Simulation summary

When Ta/Pt(111) (single adatom, 3% biaxial compression) is calculated with r²SCAN+rVV10 (remark: the program warned about an electronic state), the nearest-neighbor Pt distance at the lowest-energy site is 2.35 Å, the adsorption height at the most stable site, measured from the clean surface's topmost atom is 1.85 Å, the Bader charge at the lowest-energy site is 1.42 e, the adatom local spin magnetic moment, magnitude, by Hirshfeld analysis at the energetically most favourable site is 0.00 μ_B and the hcp-hollow energy minus fcc-hollow energy is 0.035 eV.